When titanium disulfide (TiS2) [Cm] is calculated with HISS (remark: doubtful), the calculated band gap is 0.96 eV. In the lab, TiS2 (1T, P-3m1) shows a band gap of 0.17 eV.